{"formula": "Al3Sc", "sg": "Pm-3m, no. 221", "case": "L1_2, strain applied along the (100) plane normal, no lateral relaxation", "xc": "RPBE", "remark": "past the first instability in r2SCAN", "true tensile stress σ at ε = 33% [GPa]": 16.2, "true tensile stress σ at ε = 36% [GPa]": 15.8}
{"formula": "SiO2", "sg": "P42/mnm, no. 136", "case": "rutile-type structure, uniaxial tension along [001], other stresses relaxed", "xc": "GGA-PBEsol", "remark": "past the first instability in r2SCAN", "true tensile stress σ at ε = 32.5% [GPa]": 60.9}
{"formula": "HfC", "sg": "Fm-3m, no. 225", "case": "under uniaxial tension along [110], all other stress components relaxed", "xc": "GGA-PBEsol", "true tensile stress σ at ε = 15% [GPa]": 47.3}
{"formula": "W", "sg": "Im-3m, no. 229", "case": "ordered Al-for-W substitution (1 per 16 W sites), W15Al (Pm-3m), neutral cell, [100] uniaxial tension with lateral and shear stresses relaxed", "xc": "r²SCAN", "true tensile stress σ at ε = 1% [GPa]": 3.93, "true tensile stress σ at ε = 2.5% [GPa]": 9.25, "true tensile stress σ at ε = 5% [GPa]": 16.9, "true tensile stress σ at ε = 7.5% [GPa]": 22.4, "true tensile stress σ at ε = 10% [GPa]": 25.5, "true tensile stress σ at ε = 12.5% [GPa]": 27.3}